Calculated properties

Q: What does DFT-r2SCAN give for LaNi4Ir (Cmmm) (remark: metallic, and in good metals electrons carry most of the heat)?
A: The K/G is 2.29, the vl is 4.88 km s⁻¹, the vt is 2.56 km s⁻¹, the average acoustic velocity is 2.86 km s⁻¹, the Debye temperature TD is 348 K and the κ_min is 0.93 W m-1 K-1.

Task: estimate the DFT-r2SCAN result for CaAu4Zn9 (I4/mcm).
Answer: Re εr at 633 nm wavelength -10 and imaginary part of the dielectric constant at a wavelength of 633 nm 19